Compound & Space group & System & Theory & Remark & Surface energy [J/m2] \\
\hline
cubic HfRuFeGa & F-43m, cubic & (1 1 0) facet, film thickness 8.6 Å & HISS & doubtful: it includes the strain energy of another functional's geometry & 1.37 \\